Calculated properties

Compound; Space group; Theory; Heat of formation [eV/atom]
KAg2CuO4; P4/mmm; DFT-r2SCAN; -0.60